lithium metaplumbate (Li2PbO3), (010) surface slab, ~14 Å thick
functional: PBEsol
ionization energy: 5.40 eV

tetragonal Cs2TlCl5 (100) in I4mm, thickness t = 15.4 Å
functional: PBEsol
ionization energy: 7.21 eV

monoclinic SrCa4S5 (110) in C2/m, thickness t = 11.4 Å
functional: BEEF-vdW
ionization energy: 4.88 eV

MgPb2Se3 in P-3m1, (10-10) surface, 3.6 Å film
functional: PBEsol
ionization energy: 4.73 eV